DFT results

Q: What does AM05 give for MgAg2GeS4 [I-42m, #121]?
A: The mean electron effective mass is 0.17 m_e.

Q: What does r²SCAN+D3(BJ) give for Ga2TeS [R3m] (-2% uniaxial strain along [1-100])?
A: The mean electron effective mass is 0.20 m_e.

Task: estimate the PBEsol result for PbAl2ZrO6 [Amm2, #38].
Answer: mean electron effective mass 2.19 m_e

Task: estimate the PBEsol result for Li2HPS4 [P1, #1] (remark: doubtful).
Answer: mean electron effective mass 1.29 m_e

Q: What does r²SCAN+D3(BJ) give for AgAlS2 [P4_2/m, #84]?
A: The mean electron effective mass is 1.91 m_e.

Q: What does HSE06 give for Be2SnGePAs3 [P1, #1]?
A: The mean electron effective mass is 0.32 m_e.

Task: estimate the SG4 result for ZnS [P3m1, #156].
Answer: mean electron effective mass 0.16 m_e
In the lab, ZnS (hexagonal (C6v)) shows an electron mass of 0.28 m_e (single crystal).

Task: estimate the PBEsol result for Ga2S2Te [I41md] (-1% biaxial strain in the (110) plane).
Answer: mean electron effective mass 0.36 m_e

Q: What does PBEsol give for CuGaSi2O6 [R3, #146] (at 10 GPa)?
A: The mean electron effective mass is 0.38 m_e.

Task: estimate the PBEsol result for Ca3MgZn2N2As2 [Pm, #6] (remark: doubtful).
Answer: mean electron effective mass 0.12 m_e

Q: What does HSE06+D3(BJ) give for C3Br3N3 [C2/c] (on the lattice of C3Cl3N3) (remark: doubtful)?
A: The mean electron effective mass is 1.56 m_e.

Task: estimate the r²SCAN+D3(BJ) result for Hf2Zr2S5Se3 [Pm] (+1.5% shear strain between [100] and [010]).
Answer: mean electron effective mass 0.48 m_e

Q: What does r2SCAN give for Lu3AlO6 [Cmc21]?
A: The mean electron effective mass is 0.40 m_e.

Task: estimate the rVV10 result for C14H14NiO16 [P-1, #2].
Answer: mean electron effective mass 2.69 m_e

Q: What does HISS give for NpI3 [P6_3/m, #176]?
A: The mean electron effective mass is 0.64 m_e.

Task: estimate the revTPSS result for MoSe2 [P-6m2] (at 1.5 GPa).
Answer: mean electron effective mass 0.60 m_e
Measurements on MoSe2 (P63/mmc) find an electron mass of 0.8 m_e (monolayer).

Task: estimate the r²SCAN-L result for CTe2 [P4_2/mnm, #136] (remark: doubtful).
Answer: mean electron effective mass 0.90 m_e

Q: What does r²SCAN+D3(BJ) give for C9H5N [P-1, #2] (at 0.5 GPa) (remark: doubtful)?
A: The mean electron effective mass is 2.12 m_e.

Task: estimate the r²SCAN+D3(BJ) result for C8H7ClO2Ru [P-1, #2] (+3% biaxial strain in the (001) plane, other dimensions held).
Answer: mean electron effective mass 2.94 m_e

Task: estimate the r2SCAN result for NiAs-type BaO (-3% biaxial strain in the (10-10) plane, other dimensions held) (remark: doubtful).
Answer: mean electron effective mass 0.54 m_e
In the lab, unstrained BaO (phase not stated) shows an electron mass of 0.59 m_e (600 K, Hall mobility).

Q: What does r²SCAN+D4 give for AgAl3P2Se2 [P-4m2, #115] (on the lattice of AgAl3As2Se2)?
A: The mean electron effective mass is 0.42 m_e.

Task: estimate the MS-PBEl result for Ga2Se2Te [I41md] (+1% biaxial strain in the (100) plane, other dimensions held).
Answer: mean electron effective mass 0.20 m_e

Q: What does r2SCAN give for Ag3AlGa2S6 [P31c, #159]?
A: The mean electron effective mass is 0.38 m_e.

Task: estimate the SCAN result for InGa2AlAs4 [I-4, #82].
Answer: mean electron effective mass 0.06 m_e

Q: What does r2SCAN give for Sc5Ga3N8 [P2/m, #10] (remark: doubtful)?
A: The mean electron effective mass is 0.41 m_e.

Task: estimate the PBEsol result for Al2SSe2 [Cc, #9] (+1% uniaxial strain along [001]).
Answer: mean electron effective mass 0.22 m_e

Task: estimate the LDA result for Zn5CdS2Se4 [P1, #1].
Answer: mean electron effective mass 0.10 m_e

Q: What does HSE06+D3(BJ) give for LiCdCl3 [Cmc21]?
A: The mean electron effective mass is 0.45 m_e.

Task: estimate the HSE06+D3(BJ) result for C5H8F4N2O [C2/c, #15] (+1.5% biaxial strain in the (001) plane) (remark: doubtful).
Answer: mean electron effective mass 2.28 m_e

Q: What does r²SCAN+rVV10 give for HfZrGe2O8 [Cm, #8]?
A: The mean electron effective mass is 0.52 m_e.

Q: What does r2SCAN give for InGa2Al3P6 [R3]?
A: The mean electron effective mass is 0.31 m_e.

Task: estimate the r²SCAN+D3(BJ) result for WS2 [P-6m2, #187] (+1.5% biaxial strain in the (0001) plane).
Answer: mean electron effective mass 0.42 m_e